formula, symmetry, theory, net magnetic moment μ [μ_B/atom]
MgAlON, "R3m, rhombohedral", r2SCAN+rVV10, 0.00
Fe2Si, P-3m1, r2SCAN meta-GGA, 0.00